* CrB-type YGe: PBEsol bulk modulus 87 GPa